Simulation summary

1. bare bixbyite In2O3(111), recoil ejection of In from the surface, kick along the outward normal to the In atom, which has 5 In-O bonds to the surface and lies 0.87 Å below the highest atom, 1.78 nm² cell at 0 K: r2SCAN molecular dynamics (remark: not checked against measurements) est. post-escape outward K.E. of In (recoil energy 17 eV) 2.00 eV